Compound & Symmetry & Theory & Remark & Enthalpy of formation [eV/atom] & measured \\
\hline
PbCdBr$_4$ & P2/m, monoclinic & rev-vdW-DF2 & - & -1.10 & - \\
SnSi$_4$C$_3$Ge$_2$ & P3m1, trigonal & PBE+D3(BJ) & doubtful: it includes the strain energy of another functional's geometry & 0.38 & - \\
LaBiO$_2$I$_2$ & P4mm, tetragonal & SevenNet-0+D3(BJ) (machine-learned potential) & - & -2.12 & - \\
P-Cu$_2$WS$_4$ & - & vdW-DF-cx & doubtful: it includes the strain energy of another functional's geometry & -0.50 & - \\
B1 LaS & - & DFT (LDA) & doubtful: it includes the strain energy of another functional's geometry & -2.35 & formation enthalpy -456 kJ/mol (298 K) \\
W$_2$MoS$_6$ & Cm, monoclinic & DFT-PBE & doubtful: it includes the strain energy of another functional's geometry & -0.83 & - \\
Cs2SnBr3I3 & Fmm2 & DFT-r2SCAN & doubtful: it includes the strain energy of another functional's geometry & -1.39 & - \\
ordered AlSe$_{0.5}$S$_{0.5}$ & R3m, rhombohedral & PBE+D3(BJ) & - & -0.78 & - \\
Hf$_2$VC$_3$ & Immm, orthorhombic & DFT-PBE & doubtful: it includes the strain energy of another functional's geometry & -0.72 & - \\
CdS & P6$_3$mc, hexagonal & DFT-PBE & - & -0.66 & CdS (wurtzite, P63mc): formation enthalpy -144.3 kJ/mol, or -0.7478 eV/atom (298 K) \\
BiSbSe$_2$Te & R3m, rhombohedral & PBE+D3(BJ) & - & -0.25 & - \\
ZnSiO$_3$ & C2/m, monoclinic & SevenNet-0 (machine-learned potential) & - & -2.09 & ZnSiO3 (phase not stated): formation enthalpy -294.6 kcal/mol (298 K) \\
ordered Mg$_{0.5}$Cd$_{0.5}$SnO$_3$ & R3, rhombohedral & MACE-MPA-0 (machine-learned potential) & - & -1.91 & - \\
SnSi$_5$Ge$_3$C$_3$ & Pm, monoclinic & DFT (LDA) & doubtful: it includes the strain energy of another functional's geometry & 0.27 & - \\
ordered Ga$_{1.5}$Al$_{0.5}$O$_3$ & R3, rhombohedral & DFT-PBE & - & -2.08 & - \\
SnPb3SeS3 & Pm-3m & DFT-r2SCAN & doubtful: it includes the strain energy of another functional's geometry & -0.60 & - \\